First-principles data

[WC] Al2PAs [R3m], +3.6% biaxial strain in the (0001) plane: E_strained − E_unstrained = 28.31 meV/atom, avg. in-plane stress (+ = tension) = 5.530 GPa
[PET-MAD-S 1.6+D3(BJ) (machine-learned potential)] Hg2 Mg1 S4 Zn1 [P3m1, No. 156], P3m1 ordered phase, 10% dissimilar pairs: energy relative to the P3m1 ordering with 40% unlike pairs = -0.961 meV/atom
[GGA-PBE] Ge1 Hf1 N8 Si4 [I4̄, No. 82], uniaxial strain ∥ [001]: +1.5%, transverse dimensions constant: computed bandgap = 2.51 eV
[r²SCAN] Cl1 Nb1 P1 [P6̄m2, No. 187], at p = 1.5 GPa: N(E) within ~0.4 eV of E_F = 0.589 states/eV per atom
[revPBE] B4 Co2 Fe1 Ni1 [Pm, No. 6] (remark: doubtful): N(E) within ~0.2 eV of E_F = 0.230 states/eV per atom
[PBE+U] Hf3NbO8 [Pm-3m] (remark: doubtful): N(E) within ~0.4 eV of E_F = 0.332 states/eV per atom
[GGA-PBEsol] Co3 Ni2 Si10 [R3̄m, No. 166], -1.5% (112̄0) biaxial strain: computed bandgap = 0.00 eV
[revTPSS] Co3 Pd2 Pt1 Si3 [Amm2, No. 38] (remark: doubtful: it includes the strain energy of another functional's geometry): ΔE_f = -0.56 eV/atom